crystal	symmetry	case	theory	surface energy [J/m2]
WNiB2	P21/m	(210) surface, no spin	r²SCAN	2.4